DFT results

When trigonal ordered Mg₁.₅Zn₁.₅N₂ (No. 156) is calculated with HSE, the theoretical E_g (direct) is 1.30 eV and the crystallographic density D_x is 4.49 g cm⁻³.